[RPBE//r2SCAN+rVV10] alpha-cristobalite SiO2 (101) surface bearing 4.9 F per square nanometre, ligand transfer F* + Ga(NMe2)3 → NMe2* + GaF(NMe2)2, which hands NMe2 to a top Si atom (originally bonded to 3 O and 1 F), 1.63 nm² surface cell (remark: r2SCAN+rVV10 missed its lab check on barriers; a lower path may exist): activation barrier (from the start of the path) = 0.57 eV, transition-state energy (relative to the separated reactants) = 0.99 eV, reverse barrier (from the adsorbed products) = 0.55 eV, overall barrier (largest rise from any state to a later one, desorption included) = 0.99 eV